Computed values

At the DFT-r2SCAN level, a Zn atom (bonded to 4 O; 2.42 Å from the defect) at interstitial H (charge -1; as a hydroxyl; nearest metals Zn at 2.4 Å, Zn at 2.4 Å, Zn at 2.4 Å, Ga at 2.9 Å and Zn at 2.9 Å) in amorphous GaZnO_x (Ga/Zn = 1/5) (remark: such values missed their lab check; a learned potential made the glass; metals trap two of the electrons, and in HSE06 such forms are almost never as stable as charge +1; the sign means little, as η is near 1) shows a ⁶⁷Zn C_Q of -17.0 MHz and an electric-field-gradient (EFG) asymmetry η of 0.97.
According to BEEF-vdW on rescaled rev-vdW-DF2 geometries, the (0001) face of ruthenium with one copper atom incorporated substitutionally in its first atomic layer (remark: the same calculation in rev-vdW-DF2 missed its lab check on pure metals) has a substitutional formation energy E_form (Cu supplied by solid copper, Ru removed to solid ruthenium) of -0.02 eV and a segregation energy relative to the equivalent site 4.2 Å below the surface (negative if this site is favored) of -0.82 eV.
According to DFT-r2SCAN, InP (F-43m) with Te on 3.12% of the P sites (6.1×10²⁰ cm⁻³) (periodic array of neutral dopants, at the undoped r2SCAN+rVV10 lattice, no spin-orbit coupling) (remark: not checked against measurements) has a n/N_D of 1.
According to RPBE, A15 Nb3Al (Pm-3n) (remark: not checked against measurements; the phonons aren't converged; the lattice has imaginary phonons at 295 K in one or more functionals) has a ρ₀λ product (constant mean free path approximation) of 7.57 ×10⁻¹⁶ Ω m².